Formula  Symmetry  Case  Theory  Remark  Result
CoPtAl2  P4/mmm  (110) surface, 4.2 Å film  r2SCAN  -  net magnetic moment 0.33 μB/atom
Sn2BiNbO6  R3, rhombohedral  ultrathin sheet, 2-layer stack  rev-vdW-DF2  doubtful  electron affinity 3.28 eV